[SevenNet-l3i5 (machine-learned potential)] Pt₉MnZr₂ in P4/mmm: formation energy from the elements = -0.80 eV atom⁻¹
[SevenNet-l3i5 (machine-learned potential)] MgIn2HfO6 in R-3: formation energy from the elements = -2.31 eV atom⁻¹
[PET-OMAD-S (machine-learned potential)] Bi₂ZrHf₃As₂ in P3m1: formation energy from the elements = -0.73 eV atom⁻¹
[r²SCAN] SnAu₃ in Fm-3m: formation energy from the elements = 0.02 eV atom⁻¹
[GGA-PBEsol] C₈Br₈O₂Te₂ in P-1 (remark: doubtful: it includes the strain energy of another functional's geometry): formation energy from the elements = 0.14 eV atom⁻¹
[rMS-RPBEl] Co₂Ir₂Ru₃ in R-3m (remark: doubtful: it includes the strain energy of another functional's geometry): formation energy from the elements = 0.12 eV atom⁻¹
[WC] Sr₂CdO₃ in C2/m (remark: doubtful: it includes the strain energy of another functional's geometry): formation energy from the elements = -2.21 eV atom⁻¹
[RPA@r2SCAN] PbZn₂S₃ in P-3m1: formation energy from the elements = -0.72 eV atom⁻¹
[r²SCAN] Tl3AsSeS2 in Cm (remark: doubtful: it includes the strain energy of another functional's geometry): formation energy from the elements = -0.39 eV atom⁻¹
[GGA-PBEsol] Mg2Hg3SSe4 in R3m: formation energy from the elements = -0.59 eV atom⁻¹
[GGA-PBEsol] CaSnSb2O8 in Cmmm: formation energy from the elements = -1.85 eV atom⁻¹
[r²SCAN] PbRhZrLi in F-43m: formation energy from the elements = -0.62 eV atom⁻¹
[MACE-MPA-0 (machine-learned potential)] TiZr₃Sb₄ in P-3m1: formation energy from the elements = -0.60 eV atom⁻¹
[DFT-LDA] MoPtO₄ in P2/c (remark: doubtful: it includes the strain energy of another functional's geometry): formation energy from the elements = -1.55 eV atom⁻¹
[DFT-LDA] GaIn₃As₂Sb₂ in Pmm2 (remark: doubtful: it includes the strain energy of another functional's geometry): formation energy from the elements = -0.12 eV atom⁻¹
[PET-MAD-S 1.6 (machine-learned potential)] InCd₂CuSe₄ in Cm: formation energy from the elements = -0.63 eV atom⁻¹
[PET-OMAD-S (machine-learned potential)] Sn₂Mg₃S₃Te₂ in R3m: formation energy from the elements = -0.83 eV atom⁻¹
[GGA-PBEsol] GaAlS₃ in Pmm2: formation energy from the elements = -0.86 eV atom⁻¹
[r²SCAN] MgAgCuSiSe₂Te₂ in C2: formation energy from the elements = -0.46 eV atom⁻¹
[HSE] Rh₈HfAl₃ in P3m1 (remark: doubtful: it includes the strain energy of another functional's geometry): formation energy from the elements = -0.44 eV atom⁻¹
[r²SCAN] NiPtPd₂Si₄ in Amm2: formation energy from the elements = -0.45 eV atom⁻¹
[BEEF-vdW] Nb₂CaO₅ in Pmmn (remark: doubtful: it includes the strain energy of another functional's geometry): formation energy from the elements = -2.69 eV atom⁻¹
[revTPSS] NbHf₂Ge₂ in P4/mbm (remark: doubtful: it includes the strain energy of another functional's geometry): formation energy from the elements = -0.81 eV atom⁻¹
[vdW-DF2] Ga₅Ru₂Ba in Immm (remark: doubtful: it includes the strain energy of another functional's geometry): formation energy from the elements = -0.22 eV atom⁻¹